compound & symmetry & system & functional & E_sol(As_N) [eV] & ΔH_sol(As on N site) at saturation [eV] & misfit volume of substitutional arsenic on the nitrogen sublattice [Å³] \\
\hline
titanium molybdenum nitride TiMoN₂ & #59 & isolated As impurity & r2SCAN & 4.79 & 5.50 & 14.0 \\
hafnium gallium nitride Hf₄GaN₂ & #63 & isolated As impurity & r2SCAN & 0.01 & 1.94 & 18.2 \\